First-principles data

formula  case  theory  remark  thermochemical threshold at 0 K [eV]
the gas-phase dissociative ionization e⁻ + Hnacnac → CH3NHC(CH2)CHC(CH3)NCH3 + H⁺ + 2 e⁻  parent molecule: N,N'-dimethyl-2,4-pentanediimine (enamine)  r2SCAN-D4//ωB97X-D3(BJ)  -  17.12
the gas-phase ion-pair formation e⁻ + AlH(iPr) → Al(iPr)⁺ + H⁻ + e⁻  -  ωB97M-V//ωB97X-D3(BJ)  not checked against measurements  8.26
gas-phase ion-pair formation e⁻ + Ru(EtCp)Me(CO) → RuMe(CO)⁺ + EtCp⁻ + e⁻  -  B2GP-PLYP-D3(BJ)//ωB97X-D3(BJ)  not checked against measurements  10.01
gas-phase dissociative ionization e⁻ + SeEt2 → SeEt + C2H5⁺ + 2 e⁻  -  r2SCAN-D4//ωB97X-D3(BJ)  not checked against measurements  10.67
gas-phase dissociative ionization e⁻ + RhMe2 → RhMe + CH3⁺ + 2 e⁻  -  PBE0-D3(BJ)//ωB97X-D3(BJ)  not checked against measurements; a ground state's spin is unsure  12.31
gas-phase dissociative electron attachment e⁻ + GaCl2(OMe) → GaCl(OMe) + Cl⁻  -  B2GP-PLYP-D3(BJ)//ωB97X-D3(BJ)  not checked against measurements  0.68
the gas-phase dissociative electron attachment e⁻ + CoCl3 → CoCl2⁻ + Cl  -  B2GP-PLYP-D3(BJ)//ωB97X-D3(BJ)  not checked against measurements; spin-contaminated  -1.05
WBr⁻ + O dissociation channel of electron attachment to an isolated WOBr molecule  -  r2SCAN-D4//ωB97X-D3(BJ)  not checked against measurements; a ground state's spin is unsure  6.30
gas-phase ion-pair formation e⁻ + AsH2(vinyl) → AsH(vinyl)⁺ + H⁻ + e⁻  -  CCSD(T)//ωB97X-D3(BJ)  not checked against measurements  10.39
gas-phase dissociative electron attachment e⁻ + ZnMe(OAc) → Zn(OAc)⁻ (rearranged) + CH3  -  r2SCAN-D4//ωB97X-D3(BJ)  not checked against measurements  1.24
gas-phase ion-pair formation e⁻ + GaMe(nBu) → GaMe⁺ + nBu⁻ + e⁻  -  r2SCAN-D4//ωB97X-D3(BJ)  not checked against measurements  9.16
formation of the Hf(OH)₂⁺/Cl⁻ ion pair in electron collisions with free HfCl(OH)₂ molecules  -  PBE0-D3(BJ)//ωB97X-D3(BJ)  not checked against measurements  8.11
gas-phase ion-pair formation e⁻ + BCl(NMe2)2 → BCl(NMe2)⁺ + NMe2⁻ + e⁻  -  ωB97M-V//ωB97X-D3(BJ)  not checked against measurements  10.64
dissociative ionization of gaseous SiH(SiH₃)₂ by electron impact to give SiH₃SiH + SiH₃⁺ + 2 e⁻  -  ωB97M-V//ωB97X-D3(BJ)  not checked against measurements  10.43
gas-phase electron-impact dissociative ionization e + ZrF(OH)₃ → Zr(OH)₃⁺ + F + 2e  -  PBE0-D3(BJ)//ωB97X-D3(BJ)  not checked against measurements  12.87
the gas-phase dissociative electron attachment e⁻ + HfMeF2 → HfF2⁻ + CH3  -  ωB97M-V//ωB97X-D3(BJ)  not checked against measurements  2.15